At the r²SCAN level, hcp Fe (strained +1.5% in shear between [0001] and [1-100]) shows a density of states within about 0.2 eV of the Fermi energy of 1.151 states/eV per atom, an average electron speed at the Fermi level of 3.814 10⁵ m/s, an E_strain of 1.258 meV per atom and a shear stress τ of 2.739 GPa.

At the r²SCAN level, cubic ordered Sr0.5Ca0.5Ag (No. 225) (remark: without LO-TO splitting) shows a highest Γ-point phonon frequency of 161 cm^-1.

At the HSE06@PBE level, calcite-type GaBO3 (No. 167) (uniaxial [0001] strain of +0.8%) shows a calculated lowest direct band-gap energy E_dir of 5.980 eV.

According to r²SCAN, orthorhombic WYN3 (No. 40) has a volume of 14.8 A^3/atom.

At the SevenNet-0 (machine-learned potential) level, tetragonal ordered TaVGe0.5Si0.5 (No. 99) (remark: doubtful: the cell is unstable against strain in DFT) shows a K0 of 178 GPa.

According to HSE12, tetragonal Ga3MgSr (No. 119) has a volume of 22.2 A^3/atom.

At the r²SCAN level, trigonal Lu2La4O9 (No. 164) (remark: doubtful) shows an electron effective mass of 1.59 m_e.

At the PBEsol level, tetragonal CdRu2Y3 (No. 123) (remark: doubtful) shows a phonon-limited in-plane resistivity ρab at 300 K of 15.24 μΩ cm and an electron-phonon coupling parameter of 0.367.

At the PBEsol level, cubic IrRbNaKH6 (No. 216) (remark: doubtful: the cell is unstable against strain in DFT) shows a second-order elastic constant C11 of 71.97 GPa, a second-order elastic constant C12 of 8.26 GPa and a second-order elastic constant C44 of -42.17 GPa.

According to r²SCAN, K2CdSiTe4 (I-42m) has a ΔEf of -0.76 eV atom⁻¹.

According to LDA, tetragonal Fe2LaC2 (No. 139) (biaxially strained by +1.5% in the (001) plane) has a density of states within about 0.2 eV of the Fermi energy of 0.655 states/eV per atom.

At the BLYP+SOC level, cubic InPdTiLi (No. 216) shows a volume of 16.9 A^3/atom.

According to PBEsol, monoclinic Cd2MgSe3 (No. 9) has a calculated bandgap energy of 1.14 eV.

According to rigid-ion Morse (force field), monoclinic NiMg5O6 (No. 12) has a G_Hill of 103.2 GPa, an aggregate Young's modulus Y (VRH) of 258.2 GPa, a polycrystalline Poisson's ratio ν (Hill average) of 0.250, a longitudinal wave speed cL in a polycrystal of 8.764 km s⁻¹, a transverse acoustic velocity vT in polycrystalline form of 5.058 km s⁻¹ and a Debye temperature from elastic constants of 790.2 K.

According to PBEsol, triclinic Cs2Sb2OTe3 (No. 1) (remark: doubtful: differences from other cells or methods may come from unequal k-meshes, smearings or other settings) has a mean electronic dielectric constant ε∞ of 7.950.

According to MS1, AlGe2Sb (I-42d) (-0.8% biaxial strain in the (001) plane) has an E_strain of 1.228 meV per atom and a ⟨σ∥⟩ (tension positive) of -0.912 GPa.

According to PET-MAD-S 1.6+D3(BJ) (machine-learned potential), AuCu2PSe4 (I-42m) has a volume of 21.2 A^3/atom.

According to PBEsol, MgZr2C (R3m) has a ΔEf of -0.51 eV atom⁻¹.

According to r²SCAN, triclinic Cu4MgTe2Se3 (No. 1) has a density of states within about 0.2 eV of the Fermi energy of 0.649 states/eV per atom.

At the PBEsol level, rhombohedral LaCaTeSe (No. 160) shows a K0 of 56 GPa.

At the HSE06 level, GaSc2AlN4 (Pmmm) shows a calculated lowest direct band-gap energy E_dir of 1.961 eV, a hole eff. mass (directional harmonic avg.) of 0.333 m_e, a G_Hill of 167.6 GPa, an aggregate Young's modulus Y (VRH) of 404.0 GPa, a polycrystalline Poisson's ratio ν (Hill average) of 0.205 and a longitudinal wave speed cL in a polycrystal of 9.561 km s⁻¹.

According to r²SCAN, monoclinic ZrMg2S4 (No. 12) has a S–neighbour distance averaged over the 4 closest atoms of 2.550 angstrom.

According to r2SCAN+SOC, trigonal Zn2Pt2Si (No. 164) has a volume of 15.6 A^3/atom.

At the WC level, KRbLaAsSe4 (P2/m) (remark: doubtful: it includes the strain energy of another functional's geometry) shows a ΔEf of -1.12 eV atom⁻¹.